First-principles data

formula	symmetry	system	theory	remark	thermoelectric power at 300 K and a carrier density of 1e+18 cm⁻³ [μV K⁻¹]	thermoelectric power at 300 K and a carrier density of 1e+19 cm⁻³ [μV K⁻¹]	thermoelectric power at 300 K and a carrier density of 1e+20 cm⁻³ [μV K⁻¹]
Ba3 Bi2 O9 Sr1	P-3m1, trigonal	CB electrons	r2SCAN + SOC	The undoped crystal's own electrons and holes change the coefficient by 10 μV/K or more up to 10¹⁹ per cm³ at 900 K, and the second set's often at heavier doping and lower temperature too. Those values hang on the gap, and on giving electrons and holes the same relaxation time. r2SCAN usually makes a gap too narrow	-320	-141	-40